Simulation summary

crystal, space group, theory, calculated VBM–CBM gap [eV]
Br3 Ca3 P1, No. 214, HSE06, 2.9